First-principles data

Task: estimate the HSE06 on r2SCAN geometries result for a Ga atom (bonded to 4 O and 1 H; to 4 O without the defect; 1.65 Å from the defect) at interstitial H (charge -1; as H on metal; nearest metals Ga at 1.6 Å, Ga at 1.7 Å, Ga at 2.5 Å, Ga at 2.6 Å and Ga at 3.2 Å) in amorphous Ga2O3 (remark: such values missed their lab check; a learned potential made the glass; usually not the lowest form at this charge).
Answer: ⁷¹Ga quadrupole coupling constant (C_Q) -16.3 MHz